Calculated properties

r2SCAN and r2SCAN+rVV10 gives KSbP2Se6 (P2_1, no. 4) a highest longitudinal-optic (LO) polar mode frequency of 529 cm⁻¹.
DFT (r2SCAN) gives lithium niobate-type ZnGeO3 a highest longitudinal-optic (LO) polar mode frequency of 745 cm⁻¹.
r2SCAN and HSE06 predicts that Yb2Sn2O7 pyrochlore has a highest longitudinal-optic (LO) polar mode frequency of 705 cm⁻¹.
r2SCAN and r2SCAN+rVV10 gives Sr3Si2As4 (C2/c, no. 15) a highest longitudinal-optic (LO) polar mode frequency of 476 cm⁻¹.